4Hc-TaSe2 [P6_3mc], antimony substitutional on selenium (site 2 of 4), 1 out of 24 / LDA / density of states within about 0.4 eV of the Fermi level 0.670 states/eV per atom
AlGa3Sb4 [P-43m] / PBE / volume 30 Å³/atom
Pt6SiGe2 [P-6] / PBE / volume 16 Å³/atom
rock-salt YBi, (110) surface plane, film 6.6 angstroms in thickness / PBEsol / mean distance to the nearest neighbour 3.073 Å / distance between the film's outermost nuclei 4.785 Å / shortest distance between two atoms 3.014 Å
Cd4HgTeSe4 [Cm] / r2SCAN / computed band gap 0.5 eV
orthorhombic lithium zinc antimonide (LiZnSb) [Cmc2_1], gallium substitutional on zinc, 1 out of 8 / PBE (remark: doubtful: it includes the strain energy of another functional's geometry) / substitution energy 0.4 eV
Mg4SnPbP4 [I-42m] / PW91 / density of states within about 0.4 eV of the Fermi level 0.414 states/eV per atom
orthorhombic magnesium zinc oxide (MgZn2O3) [Ama2] / rigid-ion Morse (force field) / volume 15 Å³/atom
Al2S3 [R-3c], (10-10) surface, 7.0 Å film / r2SCAN / computed smallest direct gap 3.047 eV; vs experimental value: bulk Al2S3 (P61): band gap = 4.1 eV
triclinic ordered Sn0.25Si0.25Ge0.5O2 [P-1] / rigid-ion Morse (force field) / transverse speed of sound in a polycrystal 4.907 km/s / elastic Debye temperature 761.9 K
HfZr2TiN4 [Pmm2] / r2SCAN / lattice constant a 3.175 Å / lattice constant b 4.502 Å / lattice constant c 6.358 Å
tetragonal ordered Mg0.2Cd0.8Se [I-4m2] / PBEsol (remark: without LO-TO splitting) / highest zone-center phonon frequency 295 cm-1
orthorhombic SiO2 [Pna2_1], (100) surface plane, film 10.2 angstroms in thickness / HSE06@PBE / electron affinity 4.0 eV; vs experimental value: SiO2 (amorphous): electron affinity = 0.9 eV (300 K, approximate)
trigonal titanium hafnium niobium carbide (TiHfNbC3) [P3m1], neutral niobium on the hafnium site, 24-atom supercell, elemental reference states / PET-OMat-S (machine-learned potential) / formation energy 0.9 eV
monoclinic ordered NbWS0.5Se3.5 [Pm] / PBE+D3(BJ) / lattice constant a 5.766 Å / lattice constant b 3.330 Å / lattice constant c 12.61 Å
orthorhombic cesium tin iodide (CsSnI3) [Pnma] / PBE / formation energy -1.1 eV/atom
romarchite (SnO), 2D sheet, 2 monolayers / PBE+D3(BJ) / electron affinity 3.5 eV; vs experimental value: SnO (P4/nmm): electron affinity = 3.8 eV (printed film about 4 nm thick, UPS)
monoclinic ordered Al0.5Ga0.5N [Cm] / MACE-MPA-0 (machine-learned potential) / volume 11 Å³/atom
Nb3Mo3C5N [P31m] / SevenNet-l3i5 (machine-learned potential) / shear modulus (Hill average) 92.48 GPa / Young's modulus (Hill average) 243.1 GPa / elastic constant C11 353.7 GPa / elastic constant C12 142.7 GPa / elastic constant C13 135.2 GPa / elastic constant C33 437.1 GPa
cubic ordered Sn0.25Si0.75C [P-43m], bismuth substitutional on tin, 1 out of 8 / MACE-MPA-0 (machine-learned potential) / substitution energy 2.5 eV
trigonal ordered In0.5Ga0.5S [P3m1] / HSE06 / computed band gap 1.9 eV
orthorhombic GeSi2N4 [Imma], sulfur substitutional on nitrogen (next to 1 Ge and 3 Si), 1 out of 16 / MACE-MPA-0 (machine-learned potential) / substitution energy 3.5 eV
monoclinic ordered W0.5Mo0.5S0.25Te1.75 [Pm], neutral tungsten vacancy (10-fold site), 24-atom supercell, elemental reference states / r2SCAN+rVV10 (remark: doubtful: it includes the strain energy of another functional's geometry) / formation energy 2.9 eV
tetragonal ordered Ba0.5Sr0.5TaO3 [P4/mmm], neutral oxygen vacancy (site 3 of 3), 30-atom supercell, elemental reference states / SevenNet-l3i5 (machine-learned potential) / formation energy 6.1 eV